PBE0-D3(BJ) gives the gas-phase reaction Cu(NMe2) → Cu + NMe2 (remark: not checked against measurements) an enthalpy of bond dissociation at 298 K of 168.9 kJ/mol and a reaction entropy ΔS_r (298 K, 1 bar) of 131 J/(mol K).
r2SCAN-D4//PBE0-D3(BJ) gives the gas-phase reaction SnCl(NMe2)3 → Sn(NMe2)3 + Cl an enthalpy of bond dissociation at 298 K of 345.3 kJ/mol.